Calculated properties

compound  symmetry  functional  spin moment of Ta [μB]  spin moment of V [μB]
C15 TaV₂  Fd3̄m, #227  revPBE  0.00  0.00